Al₄NPSbAs in I-4 by mBJ → theoretical band gap 1.46 eV
SrSi4O9 in C2 by DFT (r2SCAN) → me* 0.59 m0